First-principles data

When Ni3Bi (I4/mmm) is calculated with hybrid DFT (HSE06) (remark: doubtful: it relaxed to a cell whose proportions differ from the given one's by over 8%), the electronic density of states near the Fermi level (within about 0.2 eV) is 0.506 states/eV per atom and the mean Fermi velocity ⟨v_F⟩ is 6.692 10⁵ m/s. When the Au-In-Bi compound Au₃InBi (No. 156) (+1% equibiaxial strain in (0001)) is calculated with DFT (r2SCAN), the atomic volume is 23.4 Å3/atom.